{"compound": "LiV3O8 (lithium trivanadate)", "space_group": "P21/m", "system": "(20-1) surface", "method": "r2SCAN", "surface energy per unit area [J/m²]": 0.4}
{"compound": "VCu3Te3Se", "space_group": "R3m", "method": "r2SCAN", "lattice thermal conductivity along the most conductive direction at 300 K (BTE, r2SCAN) [W/m·K]": 6.14}
{"compound": "Zn2Cr5P6O24", "space_group": "P-1", "method": "r2SCAN+U", "remark": "without scattering by spins", "κph,a (300 K, r2SCAN+U BTE) [W/m·K]": 5.29, "lattice contribution to the thermal conductivity along b at 300 K (Peierls–Boltzmann equation, r2SCAN with a Hubbard U correction) [W/m·K]": 4.99, "lattice thermal conductivity along the c axis at 300 K (BTE, r2SCAN+U) [W/m·K]": 4.75, "maximum directional κL at 300 K from the r2SCAN+U phonon Boltzmann transport equation [W/m·K]": 5.35, "r2SCAN+U BTE mean phonon thermal conductivity at 300 K neglecting phonon-isotope scattering [W/m·K]": 5.04}
{"compound": "Hf3MgO", "space_group": "Cmcm", "method": "r2SCAN", "net magnetic moment μ [μB/atom]": 0.0}
{"compound": "Al3Ag2Ca", "space_group": "P6/mmm", "method": "r2SCAN", "rigidity modulus [GPa]": 54, "elastic modulus [GPa]": 133}
{"compound": "La4AuTe3", "space_group": "Cmmm", "system": "temperature: 300", "method": "Boltzmann equation in PET-OMat, on a structure that the potential relaxed and DFT didn't", "remark": "without scattering by electrons or spins; metallic, and in good metals electrons carry most of the heat; the lattice part leaves out scattering by electrons, so may be too high", "BTE-calculated LTC along the b axis at 300 K using a machine-learning force field (MLFF) [W/m·K]": 8.00, "κL along c at 300 K (MLIP-BTE) [W/m·K]": 8.34}
{"compound": "SbAsTe3", "space_group": "C2/m", "system": "temperature: 900, bands: hse06, carriers: holes, doping: 19", "method": "r2SCAN's bands fitted to HSE06's (with spin-orbit coupling)", "HSE06 band gap of the underlying bands, including spin–orbit coupling [eV]": 0.35}
{"compound": "NiNb2O10Se2", "space_group": "P-1", "method": "r2SCAN+U", "net magnetic moment μ [μB/atom]": 0.0}